| crystal | symmetry | theory | remark | bulk over shear modulus | longitudinal sound speed [km/s] | transverse sound speed [km/s] | mean sound speed [km/s] | Debye temperature [K] | minimum lattice thermal conductivity [W/(m K)] |
|---|---|---|---|---|---|---|---|---|---|
| rhombohedral Y8SnSb3Te4 | #166 | r2SCAN+rVV10 | metallic, and in good metals electrons carry most of the heat | 1.65 | 4.40 | 2.55 | 2.83 | 273 | 0.55 |
| rhombohedral V2Cr2Al | #166 | DFT-r2SCAN | metallic, and in good metals electrons carry most of the heat | 1.33 | 5.88 | 3.60 | 3.98 | 498 | 1.3 |
| hexagonal zirconium diselenide | #186 | r2SCAN+rVV10 | - | 1.68 | 3.36 | 1.94 | 2.15 | 216 | 0.46 |
| Ti6Co5Rh | Immm | DFT-r2SCAN | metallic, and in good metals electrons carry most of the heat | 1.98 | 6.36 | 3.49 | 3.89 | 485 | 1.3 |
| Ba2YMn3O7 | Pmmm | r2SCAN+U | metallic, and in good metals electrons carry most of the heat | 1.74 | 6.04 | 3.44 | 3.83 | 474 | 1.2 |
| rhombohedral La3Y5S8 | #166 | DFT-r2SCAN | metallic, and in good metals electrons carry most of the heat | 2.08 | 5.46 | 2.96 | 3.30 | 347 | 0.79 |
| Ge2SbS3 | P21/m | r2SCAN+rVV10 | metallic, and in good metals electrons carry most of the heat | 1.60 | 3.38 | 1.97 | 2.19 | 227 | 0.50 |
| tetragonal Ba2Ag3In5 | #115 | DFT-r2SCAN | metallic, and in good metals electrons carry most of the heat | 3.45 | 3.04 | 1.39 | 1.56 | 153 | 0.35 |